First-principles data

crystal, symmetry, theory, calculated band gap E_g [eV]
monoclinic KHI₂, No. 15, DD-RSH-CAM, 6.10
hexagonal ZrNi₃Si₂, No. 191, HISS, 0.00